{"formula": "CoPt(101) (P4/mmm)/Li2CN2(101) (I4/mmm)", "xc": "r²SCAN+rVV10", "shortest distance across [Å]": 2.17, "interface dipole [eV]": 2.08}
{"formula": "Fm-3m Co(100) on F-43m ZnSe(100)", "xc": "r²SCAN+rVV10", "shortest distance across [Å]": 2.35, "interface dipole [eV]": -1.87}
{"formula": "Si(100) covered by ZrOs", "xc": "r²SCAN with HSE06 band edges", "remark": "this method failed its lab check", "electron barrier [eV]": 0.29, "hole barrier [eV]": 0.82}
{"formula": "Fm-3m YH2(111) on R-3c AlF3(0001)", "xc": "r²SCAN+rVV10", "remark": "this method failed a lab check: work of separation", "work of separation [J/m²]": 1.09}
{"formula": "Fm-3m Pd(111) on P63/mmc Na3As(0001)", "xc": "r²SCAN+rVV10 with HSE06 band edges", "remark": "this method failed a lab check: a barrier's change between two metals on one substrate", "electron barrier [eV]": -0.27, "hole barrier [eV]": 0.98}
{"formula": "Fm-3m LaSe(100) on P63/mmc Mo2GaC(0001)", "xc": "r²SCAN+rVV10", "work of separation [J/m²]": 2.25, "shortest distance across [Å]": 2.65, "contact potential [eV]": -2.52}
{"formula": "2D heterostructure WTeSe/HfSe2", "xc": "r²SCAN+rVV10 with HSE06 band edges", "remark": "this method failed a lab check: barrier for holes", "hole barrier from the lower sheet into the upper [eV]": -0.453}
{"formula": "2D heterostructure HfSe3/WTeSe", "xc": "r²SCAN+rVV10 with HSE06 band edges", "remark": "this method failed a lab check: barrier for holes", "hole barrier from the lower sheet into the upper [eV]": 0.262}
{"formula": "β-Ga1.75Al0.25O3/β-AlGaO3 grown on β-Ga2O3(001)", "xc": "a dielectric-dependent hybrid + SOC", "electron barrier from the first layer into the second [eV]": 0.720, "theoretical first layer's gap [eV]": 5.231, "theoretical second layer's gap [eV]": 6.044}
{"formula": "Ga0.75In0.25P/Al0.8125Ga0.1875As0.3125P0.6875 grown on AlAs0.6875P0.3125(001)", "xc": "HSE06 + SOC", "electron barrier from the first layer into the second [eV]": -0.368, "hole barrier from the first layer into the second [eV]": 0.275, "theoretical first layer's gap [eV]": 2.051, "theoretical second layer's gap [eV]": 1.958}
{"formula": "Tl(0001) (P63/mmc)/LaSb5O12(10-11) (R-3m)", "xc": "r²SCAN+rVV10", "remark": "this method failed a lab check: work of separation", "work of separation [J/m²]": 1.17}
{"formula": "monolayer h-BN on Hf(0001)", "xc": "r²SCAN+rVV10 with HSE06 band edges", "electron barrier [eV]": 2.026, "hole barrier [eV]": 3.594}
{"formula": "TiZn2 on InAs(110)", "xc": "r²SCAN with HSE06 band edges", "remark": "this method failed its lab check", "electron barrier [eV]": -0.47, "hole barrier [eV]": 0.72}
{"formula": "Fe(110)/MoSi2N4 monolayer junction", "xc": "r²SCAN+rVV10 with HSE06 band edges", "remark": "this method failed a lab check: a barrier's change between two contacts, against spectra", "electron barrier [eV]": 0.327, "hole barrier [eV]": 2.05}
{"formula": "Y2O3(110) (Ia-3)/K3AuO(110) (Pm-3m) stack", "xc": "r²SCAN+rVV10 with HSE06 band edges", "valence offset (film less substrate) [eV]": -0.93, "conduction offset (film less substrate) [eV]": 3.34}
{"formula": "Pmc21 AlInN2(100) [wurtzite (11-20)] on C2/m As2Te3(001)", "xc": "r²SCAN+rVV10 with HSE06 band edges", "valence offset (film less substrate) [eV]": -1.11, "conduction offset (film less substrate) [eV]": 0.74}
{"formula": "Au(111) on ZnTiO3(10−14) (ilmenite structure)", "xc": "r²SCAN+rVV10", "spacing [Å]": 1.92}
{"formula": "AgTa0.75Nb0.25O3/YScO3 on AgTa0.75Nb0.25O3(001)", "xc": "a dielectric-dependent hybrid + SOC", "remark": "this method failed a lab check: barrier for electrons", "electron barrier from the first layer into the second [eV]": 3.136}
{"formula": "Cd2SeTe(110) covered by LaGe", "xc": "DFT-r2SCAN", "interface energy [J/m²]": -0.88}
{"formula": "YTe on 3C-SiC(110)", "xc": "DFT-r2SCAN", "interface energy [J/m²]": 1.70}
{"formula": "AlGaN2(10-10) covered by Al", "xc": "DFT-r2SCAN", "interface energy [J/m²]": -3.29}
{"formula": "I-42d AgAlSe2(101) on I-42d CdGeAs2(101), fit 2", "xc": "r²SCAN+rVV10 with HSE06 band edges", "remark": "this method missed its lab check", "valence offset (film less substrate) [eV]": -1.51, "conduction offset (film less substrate) [eV]": 0.35}
{"formula": "B_Ge substitutional impurity at the NiGe(010)∥Ge(001) interface", "case": "1.55×10¹⁴ per cm²", "xc": "DFT-HSE06", "remark": "an idealized interface; the same calculation in r2SCAN failed its lab check", "electron barrier [eV]": 0.69, "hole barrier [eV]": 0.06}
{"formula": "ScZn on 4H-SiC(000-1)", "xc": "DFT-r2SCAN", "interface energy [J/m²]": 1.58}
{"formula": "TbMg(100) (Pm-3m)/Ni3S2(10-11) (R32)", "xc": "r²SCAN+rVV10", "work of separation [J/m²]": 3.34, "shortest distance across [Å]": 2.51, "contact potential [eV]": -1.78}
{"formula": "Ti2GaN(10-10) (P63/mmc)/BaSiF6(11-20) (R-3m)", "xc": "r²SCAN+rVV10", "shortest distance across [Å]": 2.15, "interface dipole [eV]": 0.73}
{"formula": "bilayer MoMnTeO6", "xc": "r²SCAN+rVV10", "remark": "this method failed a lab check: normal stiffness", "normal stiffness [GPa/nm]": 114.5}
{"formula": "P21/m HfS3(001) on Pnnm In4Te3(010)", "xc": "r²SCAN+rVV10 with HSE06 band edges", "valence offset (film less substrate) [eV]": -1.96, "conduction offset (film less substrate) [eV]": -0.49}
{"formula": "Pnma PdSi(011) on R-3m Sb(0001)", "xc": "r²SCAN+rVV10", "work of separation [J/m²]": 0.89, "shortest distance across [Å]": 2.61, "contact potential [eV]": 0.54}
{"formula": "LaCuO3(11-20) (R-3c)/TaSi2(10-10) (P6422)", "xc": "r²SCAN+rVV10", "work of separation [J/m²]": 4.26, "shortest distance across [Å]": 1.64, "contact potential [eV]": 2.12}
{"formula": "MgSiN2(120) (Pna21)/Ga3PO7(11-20) (R3m) stack", "xc": "r²SCAN+rVV10 with HSE06 band edges", "valence offset (film less substrate) [eV]": 1.50, "conduction offset (film less substrate) [eV]": 1.62}
{"formula": "PtAl(111) (P213)/Nb3B2(100) (P4/mbm)", "xc": "r²SCAN+rVV10", "work of separation [J/m²]": 4.62, "shortest distance across [Å]": 2.20, "contact potential [eV]": 0.69}